Computed values

Task: estimate the B3LYP-D4/C-PCM result for the intermediate in the aqueous oxidation of the Si-Si bond of SiH3-SiH3 (a cluster model of silicon) by H2O2 (4 further explicit waters, etchant at 1 mol/L, multistep oxidation; at this point: with the bond whole).
Answer: Si-Si distance (bond to the leaving group) 2.348 Å

Q: What does B3LYP-D4/C-PCM give for the first transition state in the aqueous oxidation of the Si-Si bond of SiH-Si at a corner of a ten-atom cage cut from silicon and capped with H, as on a (111) face (a cluster model of silicon) by H2O2 with F⁻ (3 further explicit waters, etchant at 1 mol/L, its parts already together, multistep oxidation; at this point: Si-O forms and 2 H transfers)?
A: The Si-Si distance (bond to the leaving group) is 2.351 Å and the magnitude of the imaginary frequency is 241 cm-1.

Task: estimate the B3LYP-D4/C-PCM result for the transition state in the aqueous oxidation of the Si-Si bond of Si(SiH3)(OH)2-SiH3 (a cluster model of silicon) by HOCl (3 further explicit waters, etchant at 1 mol/L, one-step oxidation; at this point: 2 Si-O bonds form, Si-Si breaks, O-Cl breaks and 2 H transfers).
Answer: Si-Si distance (bond to the leaving group) 2.378 Å, magnitude of the imaginary frequency 334 cm-1, Si-O distance (forming bond) 1.971 Å and angle between the forming bond and the bond to the leaving group 82 degrees

Task: estimate the B3LYP-D4/C-PCM result for the first transition state in the aqueous oxidation of the Si-Si bond of SiH(OH)2-SiH3 (a cluster model of silicon) by H2O2 with HF (3 further explicit waters, etchant at 1 mol/L, its parts already together, multistep oxidation; at this point: Si-O forms and H transfer).
Answer: Si-Si distance (bond to the leaving group) 2.356 Å, magnitude of the imaginary frequency 533 cm-1, Si-O distance (forming bond) 1.981 Å and angle between the forming bond and the bond to the leaving group 87 degrees

Q: What does B3LYP-D4/C-PCM give for the first activated complex in the wet oxidation of the Si-Si bond of silicon cluster SiF$_3$-SiH$_2$OH by HO$_2$⁻ in aqueous solution (3 further explicit waters, etchant at 1 mol/L, multistep oxidation; at this point: Si-O forms and 3 H transfers)?
A: The Si-Si distance (bond to the leaving group) is 2.355 Å, the magnitude of the imaginary frequency is 197 cm-1, the Si-O distance (forming bond) is 1.868 Å and the angle between the forming bond and the bond to the leaving group is 93 degrees.

Task: estimate the B3LYP-D4/C-PCM result for the second transition state of Si-Si bond rupture in Si(SiH$_3$)F$_2$-SiH$_3$, modelling silicon, by F⁻(aq) (6 further explicit waters, etchant at 1 mol/L, associative path; at this point: Si-Si breaks).
Answer: Si-Si distance (bond to the leaving group) 3.488 Å and magnitude of the imaginary frequency 59 cm-1

Q: What does B3LYP-D4/C-PCM give for the first transition state in the aqueous cleavage of the Si-Si bond of SiF2-Si on an edge of a ten-atom cage cut from silicon and capped with H, as on a (100) face (a cluster model of silicon) by F⁻ with NH4⁺ (3 further explicit waters, etchant at 1 mol/L, its parts already together, associative path; at this point: Si-F forms)?
A: The Si-Si distance (bond to the leaving group) is 2.343 Å, the magnitude of the imaginary frequency is 107 cm-1, the Si-F distance (forming bond) is 2.362 Å and the angle between the forming bond and the bond to the leaving group is 82 degrees.

Q: What does B3LYP-D4/C-PCM give for the first transition state in the aqueous oxidation of the Si-Si bond of SiH2(OH)-SiH3 (a cluster model of silicon) by H2O2 with NH3 (3 further explicit waters, etchant at 1 mol/L, its parts already together, multistep oxidation; at this point: Si-O forms and H transfer)?
A: The Si-Si distance (bond to the leaving group) is 2.346 Å, the magnitude of the imaginary frequency is 777 cm-1, the Si-O distance (forming bond) is 2.504 Å and the angle between the forming bond and the bond to the leaving group is 77 degrees.